Relaxed structures from a DFT study of Al(C2H5)3 adsorbed on Al-terminated Al3Ti(110) precovered with 7.1 CH3 per nm²

They can include metastable forms and reference structures, such as a clean host or a free molecule. Learned potentials proposed many of the starting structures, and made any amorphous part.

A slab (Al66C10H30Ti18), relaxed in rev-vdW-DF2 with the first 48 atoms held:
124
Lattice="10.842 0 0 -2.7105 12.9145 0 0 0 27.5" pbc="T T F"
Al 1.355 2.152 6
Al 4.066 2.152 6
Al 6.776 2.152 6
Al 9.487 2.152 6
Al -1.355 6.457 6
Al 1.355 6.457 6
Al 4.066 6.457 6
Al 6.776 6.457 6
Al -1.355 10.762 6
Al 1.355 10.762 6
Al 4.066 10.762 6
Al 6.776 10.762 6
Al 0 0 7.355
Ti 2.711 0 7.355
Al 5.421 0 7.355
Ti 8.132 0 7.355
Ti 0 4.305 7.355
Al 2.71 4.305 7.355
Ti 5.421 4.305 7.355
Al 8.132 4.305 7.355
Al 0 8.61 7.355
Ti 2.711 8.61 7.355
Al 5.421 8.61 7.355
Ti 8.131 8.61 7.355
Al 1.355 2.152 8.71
Al 4.066 2.152 8.71
Al 6.776 2.152 8.71
Al 9.487 2.152 8.71
Al -1.355 6.457 8.71
Al 1.355 6.457 8.71
Al 4.066 6.457 8.71
Al 6.776 6.457 8.71
Al -1.355 10.762 8.71
Al 1.355 10.762 8.71
Al 4.066 10.762 8.71
Al 6.776 10.762 8.71
Ti 0 0 10.066
Al 2.711 0 10.066
Ti 5.421 0 10.066
Al 8.132 0 10.066
Al 0 4.305 10.066
Ti 2.71 4.305 10.066
Al 5.421 4.305 10.066
Ti 8.132 4.305 10.066
Ti 0 8.61 10.066
Al 2.711 8.61 10.066
Ti 5.421 8.61 10.066
Al 8.131 8.61 10.066
Al 9.477 2.159 11.282
Al 1.364 10.757 11.282
Al 4.078 2.14 11.436
Al 1.362 6.445 11.424
Al 4.073 6.421 11.375
Al 9.471 6.438 11.423
Al -1.322 10.743 11.438
Al 4.061 10.773 11.449
Al 6.785 10.796 11.416
Al 1.345 2.13 11.454
Al 6.785 2.185 11.463
Al 6.745 6.495 11.459
Ti 8.155 0.02 12.721
Ti -0.024 4.291 12.707
Ti 2.722 8.591 12.712
Ti 8.163 8.668 12.735
Ti 0.021 12.865 12.716
Ti 5.392 4.327 12.843
Al 5.464 0.033 12.93
Al 2.662 4.212 12.905
Al 8.097 4.369 12.949
Al 0.012 8.525 12.945
Al 5.438 8.711 12.925
Al -2.67 12.848 12.947
Al 9.488 2.145 13.842
Al 1.374 10.751 13.841
Al 4.074 6.513 13.993
Al 4.046 2.023 14.183
Al -1.31 6.384 14.214
Al 1.394 6.478 14.234
Al 6.853 6.665 14.185
Al 6.793 10.797 14.222
Al 1.292 2.178 14.281
Al 6.835 2.168 14.275
Al -1.288 10.666 14.293
Al 4.023 10.75 14.266
H 5.2 4.268 15.136
C 4.496 5.103 15.403
H 3.564 4.628 15.741
C 4.13 1.444 16.121
C 6.624 7.393 16.059
C 6.857 11.482 16.127
C 7.252 2.369 16.24
C 9.387 5.84 16.157
C 1.65 6.727 16.225
H 5.648 7.893 16.175
H 7.409 8.151 16.21
H 3.265 0.801 16.34
H 5.039 0.852 16.294
C 0.978 2.269 16.269
H 8.463 5.27 16.328
H 4.975 5.606 16.255
C -0.88 10.406 16.252
C 3.699 10.62 16.252
H 7.785 12.047 16.296
H 6.011 12.161 16.308
H 8.221 2.874 16.387
H -0.605 5.187 16.404
H 0.045 9.816 16.371
H 0.007 2.733 16.503
H 2.606 7.222 16.457
H 2.755 10.1 16.477
H 0.842 7.368 16.61
H 0.989 1.263 16.719
H 7.316 1.383 16.728
H 4.512 10.063 16.742
H 3.651 11.624 16.705
H 4.124 2.289 16.825
H 1.761 2.869 16.759
H 6.484 2.963 16.761
H 1.613 5.77 16.767
H 6.732 6.633 16.847
H 9.397 6.704 16.838
H -1.691 9.864 16.762
H -0.73 11.37 16.765
H 6.811 10.66 16.858
